| crystal | space group | case | functional | remark | result |
|---|---|---|---|---|---|
| BaV2CoO8 | P-3, #147 | (10-10) surface plane, 13.4 Å film | HSE | doubtful: this k-mesh is coarse for a metal | E_vac − E_CBM 5.93 eV |
| V4Cr3Ga | P4/mmm, #123 | neutral Cr(Ga), 32-atom cell, from the pure elements | r²SCAN+rVV10 | - | E_f 0.77 eV |
| Sc2Cu2Sn | Cmmm, #65 | (100) surface plane, 8.3 Å film | HSE | doubtful | DOS near E_F (about ±0.2 eV) 0.696 states/eV per atom |
| BaCaAsF | P4/nmm, #129 | (100) surface plane, 9.4 Å film | r²SCAN | - | IP 3.01 eV |
| half-Heusler ZrPdGe | - | (110) surface plane, 6.5 Å film | LAK | doubtful: it includes the strain energy of another functional's geometry | γ_surf 1.80 J m⁻² |
| Sr5Cu2O8 | I4/mmm, #139 | - | r²SCAN | - | cell parameter a 8.067 Å; unit-cell parameter c 6.518 Å |
| LaRhGeO | P4/nmm, #129 | (100) surface plane, 4.1 Å film | HSE | doubtful: the k-points may have missed a band edge, or a crossing of bands | IP 4.43 eV |
| Zr6NbRh5 | C2/m, #12 | Mn(Zr) (next to 2 Nb and 6 Rh), 1 in 12 | HSE | doubtful: it includes the strain energy of another functional's geometry | energy of substitution 0.33 eV |